According to r2SCAN+rVV10, yttrium replacing indium in monoclinic In2Ge2O7 (1 in 6) has a substitution energy E_sub of -5.64 eV.

At the r2SCAN meta-GGA level, iron replacing beryllium in zinc-blende BeSe (F-43m, #216) (1 in 27) shows a substitution energy E_sub of 1.96 eV.